Compound & Symmetry & Case & Theory & Perpendicular strain ε_⊥ along the (001) normal [%] \\
\hline
silver aluminum selenide & No. 115 & -1.5% biaxial strain in the (001) plane & r²SCAN & 1.765 \\